Ti2CCl2/monolayer MoSSe (Se side down) junction
functional: r2SCAN+rVV10
rigid work of separation: 0.303 J/m^2
interlayer distance: 3.29 Å
contact work function: 4.62 eV
ΔE_vac on adding the sheet: 0.876 eV

ZrC (100)/monolayer WS2 junction
functional: r2SCAN+rVV10
rigid work of separation: 0.498 J/m^2
interlayer distance: 3.11 Å
contact work function: 3.98 eV
ΔE_vac on adding the sheet: 0.140 eV

Au (110)/monolayer antimonene junction
functional: r2SCAN+rVV10
rigid work of separation: 1.09 J/m^2
interlayer distance: 2.36 Å
contact work function: 5.06 eV
ΔE_vac on adding the sheet: -0.803 eV

Ta2Se/monolayer antimonene junction
functional: r2SCAN+rVV10
rigid work of separation: 0.303 J/m^2
interlayer distance: 3.40 Å
contact work function: 3.77 eV
ΔE_vac on adding the sheet: 0.217 eV